Calculated properties

With DFT-HSE06, we obtain for O-deficient site (V_O) with added S close to the a-La₂O₃/a-SiO₂ interface (d_int = 1.8 Å (in a-La₂O₃, from interface #1)) (remark: one site in one model; the defect moves or rebonds away from this site; its depth differs with its charge; this method missed its lab check) an A_iso(139La) of the atom with the highest spin population, q = +5 of 164.1 MHz.